First-principles data

gas-phase reaction LiCl → Li + Cl / CCSD(T)//PBE0-D3(BJ) (remark: not checked against measurements) / ΔH_diss(298 K) of the bond: 460.8 kJ/mol
gas-phase reaction InH2(SiH3) → InH(SiH3) + H / ωB97M-V//PBE0-D3(BJ) (remark: not checked against measurements) / ΔH_diss(298 K) of the bond: 297.0 kJ/mol / ΔrG (298 K, 1 bar): 267 kJ/mol / ΔrG (500 K, 1 bar): 246 kJ/mol / ΔrG (700 K, 1 bar): 225 kJ/mol
the gas-phase reaction Pd(acac)2 → Pd(acac) + acac, acac: acetylacetonato / CCSD(T)//PBE0-D3(BJ) (remark: not checked against measurements) / ΔH_diss(298 K) of the bond: 353.2 kJ/mol
the gas-phase reaction Zn(iBu)Cl → ZnCl + iBu / r2SCAN-D4//PBE0-D3(BJ) (remark: the same calculation in ωB97M-V missed its lab check) / ΔH_diss(298 K) of the bond: 279.7 kJ/mol
gas-phase reaction CoCl2(NH2Me) → CoCl2 + MeNH2 / ωB97M(2)//PBE0-D3(BJ) (remark: this method missed its lab check) / ΔH_diss(298 K) of the bond: 117.3 kJ/mol
gas-phase reaction InMe2(OSiH3) → InMe2 + OSiH3 / ωB97M-V//PBE0-D3(BJ) (remark: not checked against measurements) / ΔH_diss(298 K) of the bond: 417.2 kJ/mol / ΔrG (298 K, 1 bar): 371 kJ/mol / ΔrG (500 K, 1 bar): 337 kJ/mol / ΔrG (700 K, 1 bar): 302 kJ/mol
gas-phase reaction GeH3 → GeH2 + H / PBE0-D3(BJ) / ΔH_diss(298 K) of the bond: 245.2 kJ/mol / entropy change of the reaction at 298 K and 1 bar: 105 J/(mol K)
gas-phase reaction SnMe3(NMe2) → SnMe3 + NMe2 / PBE0-D3(BJ) (remark: not checked against measurements) / ΔH_diss(298 K) of the bond: 251.1 kJ/mol / entropy change of the reaction at 298 K and 1 bar: 180 J/(mol K)